potassium magnesium titanium bromide K3MgTiBr9 [P63] by r²SCAN with independent particles and HSE06's gap, where absorption reaches 1 per μm (remark: by direct transitions alone, 0.14 eV above the indirect gap) → absorption onset (α = 1 μm⁻¹) 2.94 eV
calcium copper oxide CaCu2O4 [I41/a] by r²SCAN+U with independent particles and r²SCAN+U's gap, where absorption reaches 1 per μm (remark: 0.35 eV above the gap) → absorption onset (α = 1 μm⁻¹) 1.36 eV
YGeSiH4BrF2 [P2/m] by r²SCAN with independent particles and HSE06's gap, where absorption reaches 1 per μm → absorption onset (α = 1 μm⁻¹) 3.46 eV
double perovskite Ca2FeOsO6 [P21/c] by r²SCAN+U with independent particles and r²SCAN+U's gap, where absorption reaches 1 per μm (remark: by direct transitions alone, 0.53 eV above the indirect gap) → absorption onset (α = 1 μm⁻¹) 1.57 eV
sodium dysprosium sulfide NaDyS2 [R-3m] by r²SCAN+rVV10 with independent particles and HSE06's gap, where absorption reaches 1 per μm (remark: by direct transitions alone, 0.90 eV above the indirect gap) → absorption onset (α = 1 μm⁻¹) 4.06 eV
francium hydride FrH [Pm-3m] by r²SCAN with independent particles and HSE06's gap, where absorption reaches 1 per μm (remark: by direct transitions alone, 0.05 eV above the indirect gap) → absorption onset (α = 1 μm⁻¹) 3.24 eV
mercury molybdenum oxide Hg2MoO4 [P2/c] by r²SCAN with independent particles and HSE06's gap, where absorption reaches 1 per μm (remark: by direct transitions alone, 0.35 eV above the indirect gap) → absorption onset (α = 1 μm⁻¹) 4.02 eV
cesium gallium selenide CsGa3Se5 [P21/c] by an independent-particle absorption spectrum (r²SCAN+rVV10, shifted to HSE06's gap) → absorption onset (α = 1 μm⁻¹) 3.28 eV, zero-frequency birefringence at the independent-particle level 0.076, polarization anisotropy of the absorption onset 0.17 eV, long-wavelength refractive index (IPA) 2.32, ε_∞ (IPA) 5.37, calculated absorption onset relative to the band gap 0.26 eV
LiLaInNbN4 [I-4] by r²SCAN with independent particles and HSE06's gap, where absorption reaches 1 per μm (remark: by direct transitions alone, 0.54 eV above the indirect gap) → absorption onset (α = 1 μm⁻¹) 3.59 eV
cesium cadmium arsenide CsCdAs [P63/mmc] by r²SCAN+rVV10 with independent particles and HSE06's gap, where absorption reaches 1 per μm → absorption onset (α = 1 μm⁻¹) 0.56 eV
nickel manganese oxide NiMn2O4 [P4122], gap: HSE06, wavelength: 589, thickness: 500 by r²SCAN+U with independent particles and HSE06's gap, where absorption reaches 1 per μm (remark: by direct transitions alone, 0.32 eV above the indirect gap) → absorption onset (α = 1 μm⁻¹) 2.29 eV
Ag2WO4 [Pnnm] by r²SCAN with independent particles and HSE06's gap, where absorption reaches 1 per μm (remark: 0.49 eV above the gap) → absorption onset (α = 1 μm⁻¹) 3.82 eV
Sc(C2H3O3N2)(OH)F [P21], gap: HSE06, wavelength: 589, thickness: 500 by r²SCAN with independent particles and HSE06's gap, where absorption reaches 1 per μm → absorption onset (α = 1 μm⁻¹) 6.27 eV
lutetium copper oxide LuCuO3 [Pnma] by r²SCAN+U+rVV10 with independent particles and r²SCAN+U+rVV10's gap, where absorption reaches 1 per μm (remark: by direct transitions alone, 0.05 eV above the indirect gap) → absorption onset (α = 1 μm⁻¹) 1.23 eV
indium gallium oxide In3Ga9O17 [P63/mmc] by r²SCAN+rVV10 with independent particles and HSE06's gap, where absorption reaches 1 per μm (remark: by direct transitions alone, 0.49 eV above the indirect gap) → absorption onset (α = 1 μm⁻¹) 2.97 eV
PtGaIrSiS2 [P21], gap: own, wavelength: 248, thickness: 500 by r²SCAN with independent particles and HSE06's gap, where absorption reaches 1 per μm (remark: by direct transitions alone, 0.08 eV above the indirect gap) → absorption onset (α = 1 μm⁻¹) 1.71 eV
Nb2I5Br [Pmmn], gap: HSE06, wavelength: 589, thickness: 30 by r²SCAN+rVV10 with independent particles and HSE06's gap, where absorption reaches 1 per μm (remark: by direct transitions alone, 0.18 eV above the indirect gap) → absorption onset (α = 1 μm⁻¹) 1.35 eV
gallium aluminum telluride GaAlTe5 [Cm] by an independent-particle absorption spectrum (r²SCAN+rVV10, shifted to HSE06's gap) (remark: by direct transitions alone, 0.47 eV above the indirect gap) → absorption onset (α = 1 μm⁻¹) 1.53 eV
Ga6Sn2GeSe9 [P31m] by r²SCAN+rVV10 with independent particles and HSE06's gap, where absorption reaches 1 per μm (remark: by direct transitions alone, 0.42 eV above the indirect gap) → absorption onset (α = 1 μm⁻¹) 1.87 eV
Cu2Hg3Ga2S2Cl6 [P-1], gap: own, wavelength: 1064, thickness: 500 by r²SCAN with independent particles and HSEsol's gap, where absorption reaches 1 per μm → absorption onset (α = 1 μm⁻¹) 2.56 eV
Zn2Al3SiAsTe7 [Pm], gap: HSE06, wavelength: 193, thickness: 500 by r²SCAN with independent particles and HSE06's gap, where absorption reaches 1 per μm (remark: 0.47 eV above the gap) → absorption onset (α = 1 μm⁻¹) 2.34 eV
cubic Sc2O3, gap: HSE06, wavelength: 589, thickness: 500 by r²SCAN with independent particles and HSE06's gap, where absorption reaches 1 per μm (remark: 0.56 eV above the gap) → absorption onset (α = 1 μm⁻¹) 6.29 eV
alpha-Fe2O3 [R-3c] by r²SCAN+U with independent particles and r²SCAN+U's gap, where absorption reaches 1 per μm (remark: by direct transitions alone, 0.04 eV above the indirect gap) → absorption onset (α = 1 μm⁻¹) 2.48 eV
iron fluoride FeF4 [Fdd2], gap: HSE06, wavelength: 193, thickness: 500 by r²SCAN+U with independent particles and HSE06's gap, where absorption reaches 1 per μm (remark: by direct transitions alone, 0.14 eV above the indirect gap) → absorption onset (α = 1 μm⁻¹) 3.50 eV